Within PET-OMat-S (machine-learned potential), W6Mo [Fmmm, No. 69] (biaxially strained by +2% in the (010) plane, cell otherwise fixed) is found to have an energy relative to the unstrained cell of 25.17 meV/atom and a mean in-plane stress, positive in tension of 11.91 GPa. AuCu2I3 [P3m1, No. 156] (uniaxially strained by +2.4% along [11-20], zero transverse strain) was studied in PBE+D4, where its electron effective mass equals 0.10 m_e.